compound & system & theory & remark & result \\
\hline
formation of 2 OH* from H2O2* on Rh(111) at a precoverage of 3.0 PF3 nm⁻² & 1.01 nm² surface supercell & harmonic transition-state theory on r2SCAN+rVV10//rev-vdW-DF2 & the same calculation in rev-vdW-DF2 missed its lab check on clean surfaces' barriers; any barrier to entering the layer is left out; the slab's lower magnetic state isn't used & log10 of the reactive sticking probability at 300 °C, assuming no blocking by the layer 0.0 \\
cleavage of one Mo–N(CH3)2 bond in adsorbed Mo((CH3)3CN)2(N(CH3)2)2 to give Mo((CH3)3CN)2(N(CH3)2)* + N(CH3)2* on the Mo(110) slab precovered by 5.7 CH3 species per nm² & 1.75 nm² surface supercell & harmonic transition-state theory on RPBE//rev-vdW-DF2 & the saddle has no imaginary mode on a rigid slab; getting through the layer probably has a higher barrier; may be too fast, as any rise to the separated fragments isn't counted & log10 of the reactive sticking probability at 300 °C, assuming no blocking by the layer -56.6 \\
*IrF6 → *IrF5 + *F on Ir(111) predosed with boron to 21.3 atoms nm⁻² & 1.03 nm² surface supercell & harmonic transition-state theory on RPBE//rev-vdW-DF2 & the surface itself rearranges; the search may have missed a lower arrangement of the layer; may be too fast, as any rise to the separated fragments isn't counted & base-10 logarithm of the reactive sticking coefficient at 300 °C 0.0 \\
reaction O2* → 2 O* on Ru(10-15) precovered with 0.6 cymene per nm² & 1.69 nm² cell, cymene: p-cymene & harmonic transition-state theory on optB88-vdW//rev-vdW-DF2 & the same calculation in rev-vdW-DF2 missed its lab check on clean surfaces' barriers; the search may have missed a lower arrangement of the layer; any barrier to entering the layer is left out & log10 of the reactive sticking probability at 300 °C, assuming no blocking by the layer 0.0 \\